DFT results

intermediate in the aqueous cleavage of the Si-Br bond of Si(SiH3)3-Br (a cluster model of silicon after a halogen's etch) by water, 4 further explicit waters, in pure water, associative path; at this point: adduct by B3LYP-D4/C-PCM → d(Si–Br) for the bond to the leaving group 2.891 Å, Si–O distance to the incoming group 1.836 Å, new bond–leaving group bond angle 178 °